{"compound": "cubic InAs", "space_group": "F4̄3m, no. 216", "system": "Er-for-In substitution, charge-neutral", "method": "DFT (r2SCAN)", "Er off-centering distance d_off [angstrom]": 0.01}
{"compound": "IrAl", "space_group": "Pm-3m", "system": "cleavage on the (100) plane, cut between atomic planes 1.50 Å apart, with Al outermost on one side and Ir on the other", "method": "RPBE on rescaled r2SCAN geometries", "remark": "not checked against measurements", "work of cleavage into two relaxed (1×1) surfaces [J/m²]": 5.54, "unrelaxed work of separation (both surfaces combined) [J/m²]": 5.98, "peak cohesive stress in unrelaxed cleavage, approximated by the stress at r2SCAN's peak-stress opening [GPa]": 32.3}
{"compound": "the gas-phase dissociative ionization e⁻ + OsMe4 → OsMe3 + CH3⁺ + 2 e⁻", "method": "CCSD(T)//ωB97X-D3(BJ)", "remark": "not checked against measurements", "thermodynamic threshold energy at 0 K [eV]": 12.78}
{"compound": "Au", "space_group": "Fm-3m, No. 225", "system": "under uniaxial tension along [110], all other stress components relaxed", "method": "DFT (r2SCAN)", "frequency of the softest non-translational phonon mode in a small supercell under 3.8% tensile strain (negative values denote imaginary modes) [THz]": 1.14}
{"compound": "ZrO2", "space_group": "P42/nmc", "system": "tetragonal structure, in tension along [001], other stresses relaxed", "method": "DFT (PBEsol)", "remark": "not checked against measurements; in r2SCAN an instability sets in before the peak", "engineering strain corresponding to the ideal tensile strength [%]": 15}
{"compound": "splitting of chemisorbed Ta(C2H5)(CH3)3Cl into adsorbed Ta(C2H4)(CH3)3Cl and a hydrogen adatom on Al-terminated Al3Ta(110)", "method": "rev-vdW-DF2", "remark": "this method puts whole depositions too far uphill", "energy of reaction with all species adsorbed separately [eV]": 0.47}
{"compound": "Mo atom adsorbed on the surface of a freestanding 1T-PtS2 monolayer", "method": "rev-vdW-DF2", "remark": "the same atoms are lower as another defect; not checked against measurements", "E_form (neutral, bcc Mo reference) [eV]": 2.95}
{"compound": "Zn atom adsorbed on free-standing defective graphene with a tetravacancy, one C and its first-neighbour shell being absent", "method": "rev-vdW-DF2 on r2SCAN+rVV10 geometries", "remark": "the same calculation in r2SCAN+rVV10 missed its lab check", "maximum binding energy over all sites, relative to the free atom (positive = bound) [eV]": 0.13, "most favourable site energy, adatom on the perfect sheet taken as zero [eV]": 0.00}
{"compound": "chlorine-on-oxygen substitutional defect in amorphous indium-gallium-zinc oxide (In:Ga:Zn molar ratio of 2:2:1)", "system": "site-averaged, Fermi level at the conduction band minimum (n-type limit), ½Cl2 and ½O2 references", "method": "DD-PBE0", "remark": "a learned potential made the glass; not checked against measurements", "E^f (q = +1) [eV]": 2.40}
{"compound": "Ga–Sb bond cleavage in GaCl2(H2O)-SbH2 (a cluster model of GaSb) by HF in aqueous solution", "system": "1 M etchant, 3 more waters treated explicitly, bond from the metal to the incoming group forms first", "method": "ωB97M-V/SMD//B3LYP-D4", "remark": "this method missed its lab check; the metal has fewer neighbors than in many solids, so may react far more easily than its film; the metal may hold too few waters; ωB97M-V's barriers on metals are below measured ones", "in vacuo electronic energy contribution to the free energy of activation at 25 °C [kJ mol⁻¹]": 9.8, "solvation part of ΔG_act (continuum model, T = 25 °C) [kJ mol⁻¹]": 18.7, "ΔZPE‡ at 25 °C [kJ mol⁻¹]": -3.4, "thermal enthalpy part of the Gibbs energy barrier at 25 °C [kJ mol⁻¹]": 0.2, "entropy correction (-TΔS) to the Gibbs activation energy at 25 °C [kJ mol⁻¹]": 52.9}
{"compound": "amorphous In-Ga-Zn oxide (In:Ga:Zn = 1:3:2)", "system": "O atom (bonded to 3 Ga; 2.72 Å from the defect) at an O vacancy holding two H (charge 0; as two H on metals; the missing O was bonded to 2 Ga and 1 Zn; nearest metals Ga at 1.7 Å, Zn at 2.0 Å, Ga at 2.0 Å, Ga at 3.1 Å and In at 3.4 Å)", "method": "LAK on r2SCAN geometries", "remark": "such values missed their lab check; a learned potential made the glass", "¹⁷O quadrupole coupling constant (C_Q) [MHz]": 5.19}
{"compound": "otherwise clean AlN(11-20) surface", "system": "reaction NH3(g) + H* → NH2* + H2(g) (exchange with a surface group; the molecule's H atom bonds to the surface group's H atom, and the rest of the molecule stays on the surface) at a surface Al atom, 1.07 nm² slab cell", "method": "HSE06-D3(BJ)//r2SCAN+rVV10", "remark": "not checked against measurements", "ΔE_ads before reaction (negative if bound) [eV]": -2.19, "ΔE_rxn from the separated reactants to the separated products [eV]": -0.70, "ΔE_rxn from the separated reactants to the adsorbed products, prior to desorption [eV]": -0.99, "product desorption energy [eV]": 0.29}
{"compound": "the Σ59 (553)[1-10] symmetric tilt grain boundary in rock-salt MgO", "method": "hybrid DFT (HSE06)", "remark": "not checked against measurements", "excess energy of the grain boundary per unit area [J/m²]": 2.344}
{"compound": "TiSi2(001) (Strukturbericht C54, clean surface)", "system": "N atom (bonded to 2 H and C, and to Ti of the surface) of intact adsorbed aniline, at a coverage of 0.64/nm²", "method": "RPBE ΔSCF on r2SCAN+rVV10 geometries", "remark": "not checked against measurements; the thin slab distorts; the surface is metastable, as it has a lower form; a bond of the surface opens", "core-level N 1s binding-energy shift (relative to N bonded to 2 H and C in gaseous aniline, after adding the adsorbate-free surface's work function) [eV]": -0.69}
{"compound": "gas-phase formation of RhHF5 and SiH3SiH2F from RhF6 and Si2H6 via ligand exchange", "method": "ωB97X-D3(BJ)", "remark": "a species has a lower, rearranged form", "change in entropy from reactants to products at 298 K and 1 bar [J/(mol K)]": 58.0, "ΔZPE_rxn [kJ mol⁻¹]": -0.6}
{"compound": "isolated neutral Cl–Os atom pair", "system": "pair energy minus the sum of the isolated-atom energies, lowest state found", "method": "scalar-relativistic Hartree-Fock", "remark": "not checked against measurements; lacks spin-orbit coupling, which matters here", "interatomic potential at 1.6 Å [eV]": 7.602, "interatomic potential at 1.8 Å [eV]": 1.423, "interatomic potential at 2 Å [eV]": -1.293}
{"compound": "Si(SiH3)2⁺ + SiH3 + 2e⁻ channel in electron ionization of gas-phase Si(SiH3)3", "method": "ωB97M-V//ωB97X-D3(BJ)", "remark": "not checked against measurements", "thermodynamic threshold energy at 0 K [eV]": 10.39}
{"compound": "CH2C(OH)CHCO on Ni(111)", "method": "RPBE//rev-vdW-DF2", "remark": "the same calculation in rev-vdW-DF2 missed its lab check on binding energies", "harmonic Gibbs free energy of adsorption at 10 Pa and 200 °C [eV]": 0.69, "harmonic Gibbs free energy of adsorption at 10 Pa and 300 °C [eV]": 1.00, "harmonic Gibbs free energy of adsorption at 10 Pa and 400 °C [eV]": 1.30}
{"compound": "V_O defect in amorphous In-Ga oxide, In/Ga = 1/2", "system": "180-atom cell, configuration 4", "method": "DFT (r2SCAN)", "remark": "a learned potential made the glass; not checked against measurements; the RPA puts such levels lower in energy; corrected for the glass's own relaxation", "E_c − E(+2/0), lowest-energy site for each charge state [eV]": -0.41}
{"compound": "SiH2CH3* → CH3* + SiH2* on Co/Si-terminated CoSi(100)", "method": "harmonic transition-state theory on rev-vdW-DF2", "remark": "this method missed its lab check on barriers", "log10(k_1/s⁻¹), forward step, T = 200 °C": 3.8, "log10(k_1/s⁻¹), forward step, T = 300 °C": 5.2, "log10(k_1/s⁻¹), forward step, T = 400 °C": 6.2, "log10 k_b (s⁻¹ per site, unit coverages) at 300 °C": 7.7}
{"compound": "the gas-phase dissociative electron attachment e⁻ + CF3OCF=CF2 → CF3O + C2F3⁻", "system": "parent molecule: perfluoro(methyl vinyl ether)", "method": "B2GP-PLYP-D3(BJ)//ωB97X-D3(BJ)", "remark": "not checked against measurements", "thermodynamic threshold energy at 0 K [eV]": 2.42}
{"compound": "amorphous In-Ga oxide (In:Ga = 3:1)", "system": "O atom (bonded to 4 In; 3.61 Å from the defect) at interstitial H (charge -1; as H on metal; nearest metals In at 1.8 Å, In at 2.0 Å, Ga at 3.3 Å, Ga at 3.4 Å and Ga at 3.5 Å)", "method": "DFT (r2SCAN)", "remark": "not checked against measurements; a learned potential made the glass; usually not the lowest form at this charge; includes a lasting rearrangement of the glass; without the cell's charged background, about 0.2 eV higher per unit of positive charge; with the core hole its sign may differ", "O 1s BE shift (initial state only) vs. mean O BE of the defect-free film [eV]": -0.32, "initial-state O 1s core-level shift (CLS) from the same atom's binding energy in the pristine structure [eV]": -0.13}
{"compound": "extra S atom at an in-layer interstitial site of free-standing ML 2H-MoS2 at 2% tensile biaxial strain", "method": "r2SCAN+rVV10 with spin–orbit coupling", "remark": "the same atoms are lower as another defect; such values missed their lab check", "ε(2+/+) − E_v [eV]": -0.48, "E_c − ε(2+/+) [eV]": 1.77, "ε(+2/+1) − E_vac [eV]": -6.50, "ε(+/0) − E_v [eV]": 0.17, "E_c − ε(+/0) [eV]": 1.12, "ε(+1/0) − E_vac [eV]": -5.84}
{"compound": "gaseous ZrHF2⁻", "system": "singlet, anion of: difluorohydridozirconium", "method": "ωB97X-D3(BJ)", "harmonic normal-mode frequency no. 1 of 6 counted from the lowest [cm^-1]": 134, "harmonic normal-mode frequency no. 2 of 6 counted from the lowest [cm^-1]": 174, "harmonic normal-mode frequency no. 3 of 6 counted from the lowest [cm^-1]": 414, "harmonic normal-mode frequency no. 4 of 6 counted from the lowest [cm^-1]": 554, "harmonic normal-mode frequency no. 5 of 6 counted from the lowest [cm^-1]": 603, "harmonic normal-mode frequency no. 6 of 6 counted from the lowest [cm^-1]": 1443}
{"compound": "gas-phase dissociation MoMeCl4 → MoMeCl3 + Cl", "method": "CCSD(T)//ωB97X-D3(BJ)", "remark": "not checked against measurements; some of this molecule's thresholds have a large triples correction", "ΔE_diss(0 K) [eV]": 2.14}
{"compound": "β-ZrF4(100) surface", "system": "reaction Zr* + 4 F* + 2 Si(CH3)3(OCH3)(g) → Zr vacancy + ZrF2(OCH3)2(g) + 2 SiF(CH3)3(g) at a top Zr atom (originally bonded to 6 F), lateral cell area of 1.54 nm²", "method": "RPBE//r2SCAN+rVV10", "remark": "r2SCAN+rVV10 missed its lab check on which materials etch", "energy change of the overall reaction per etched atom [eV]": 0.34}
{"compound": "aqueous-phase association [ReO2(O2)(OH)(H2O)] + H2O2 ⇌ [ReO3(HO2)(H2O2)(H2O)]", "system": "ligand, in any protonation state: peroxide", "method": "DLPNO-CCSD(T)/CBS//B3LYP-D4 plus ωB97M-V/SMD solvation with no outer waters", "remark": "not checked against measurements, and ωB97M-V/SMD's mean absolute error on binding constants is 8.1 log units", "logarithm of the equilibrium constant (log_10 K) at 25 °C": -3.3}
{"compound": "amorphous gallium zinc oxide with an atomic Ga:Zn ratio of 5:1", "system": "Ga atom (neighbours O at 1.79, 1.85, 1.85 and 2.13 Å; nearest metal Ga at 2.82 Å; 2.05 Å from the defect) at an O vacancy (charge +1; the missing O was bonded to 2 Ga and 2 Zn; nearest metals Ga at 2.0 Å, Ga at 2.1 Å, Zn at 2.5 Å, Zn at 2.7 Å and Ga at 3.1 Å)", "method": "DFT (r2SCAN)", "remark": "a learned potential made the glass; this form is never the stable one in HSE06", "s-orbital spin population in the atom's PAW sphere [electrons]": 0.006, "n_p↑ − n_p↓ within the atomic PAW sphere [electrons]": 0.003, "d contribution to the atomic spin moment inside the PAW sphere [electrons]": 0.000}
{"compound": "Co4SnSb12", "space_group": "Im-3, No. 204", "system": "after r2SCAN structural relaxation", "method": "HSE06 + Boltzmann transport with a constant relaxation time", "remark": "the same calculation in r2SCAN missed its lab check on Hall coefficients for a constant mean free path", "ordinary Hall effect (OHE) coefficient at 295 K (weak field, negative for electrons) [×10⁻¹⁰ m³/C]": -3.30}
{"compound": "amorphous indium zinc oxide with an atomic In:Zn ratio of 1:1", "system": "In atom (bonded to 6 O; 2.80 Å from the defect) at interstitial H (charge -1; as H on metal; nearest metals Zn at 1.6 Å, Zn at 1.8 Å, In at 2.6 Å, In at 2.8 Å and Zn at 3.2 Å)", "method": "LAK on r2SCAN geometries", "remark": "such values missed their lab check, which had only other elements; a learned potential made the glass; usually not the lowest form at this charge; includes a lasting rearrangement of the glass; the sign means little, as η is near 1", "¹¹⁵In NQCC (C_Q) [MHz]": 88}
{"compound": "O1-CoO2", "method": "optB88-vdW//rev-vdW-DF2", "remark": "not checked against measurements; has imaginary modes; open d shells are described poorly without a U", "formation enthalpy [eV/atom]": -1.1}
{"compound": "W at the coincidence interface of Cu(111) with bcc Ta(110)", "system": "most stable solute site, one solute atom every 0.78 nm², 14:10 match of surface cells, rotated 10.2°, Ta strained 3.1% and -2.7% in-plane", "method": "DFT (r2SCAN)", "remark": "an idealized interface, with no sites tried inside the Ta", "shortest W–Cu interatomic distance involving the solute [angstrom]": 2.55, "shortest W–Ta interatomic distance involving the solute [angstrom]": 2.57, "Q_Bader(W solute) [e]": 0.05, "Hirshfeld-projected local moment on the W impurity atom [Bohr magnetons]": 0.00, "Voronoi cell volume of the W solute [Å^3]": 13.8}